compound, symmetry, functional, result
Ca9(HTe)(OH)17, R3m, r2SCAN+rVV10, formation energy from the elements -1.9 eV atom⁻¹
Rb3Ga13As10, Pm-3, HSE, calculated minimum direct band gap 0.23 eV